Computed values

HSE06+D3 predicts that ordered NaIn$_{0.5}$Ga$_{0.5}$Te$_2$ (#82) has a volume of 32.9 Å³/atom. r2SCAN+rVV10 predicts that Ba8Ag2SnTe5 (I4/mmm) has a magnetic moment of 0.00 μB/atom. r2SCAN gives NdYB2N4 (R32) a bulk modulus of 162 GPa. r2SCAN gives NaBiTe$_2$ (#227) a formation energy of -0.65 eV/atom.